Crystal & Method & Remark & Result \\
\hline
single Ru adatom on the Cu_0.75Sb_0.25 top layer of Cu(111) & r2SCAN+rVV10 & not checked against measurements; the adatom is metastable, as it's lower once it enters or rearranges the surface; the added element's arrangement is assumed & lowest hopping diffusion barrier 0.424 eV; activation barrier for atomic exchange between the adatom and the surface layer 0.834 eV \\
adsorbed Cu monomer on a pseudomorphic Pt double layer on Ru(0001) & DFT-PBEsol & not checked against measurements; the added element's arrangement is assumed & lowest hopping diffusion barrier 0.162 eV \\